## ScMnRu [Imma]
r2SCAN + spin-orbit coupling results
orbital moment μL of Mn for b-axis magnetisation: 0.011 Bohr magnetons
mL(Mn) with spins along the c direction: 0.007 Bohr magnetons

## Fe3Rh2 [C2/m]
r2SCAN + spin-orbit coupling results
orbital moment μL of Rh for b-axis magnetisation: 0.072 Bohr magnetons
Rh orbital magnetic moment (spin quantization axis along [0.28 0 1]): 0.065 Bohr magnetons

## tetragonal Co2Mg2Si [P4/mbm, no. 127]
r2SCAN + spin-orbit coupling results
mL(Co) with spins along the c direction: 0.050 Bohr magnetons

## La2CoRh4P3 [P-4m2]
r2SCAN + spin-orbit coupling results
mL(La) with spins along the c direction: -0.003 Bohr magnetons
orbital moment of La for a-axis magnetisation: -0.003 Bohr magnetons